Computed values

hexagonal Nb2AlC(0001)/cubic AlAs(110) interface / r²SCAN+rVV10 / shortest film–substrate distance: 2.56 Å / interfacial dipole shift: 0.569 eV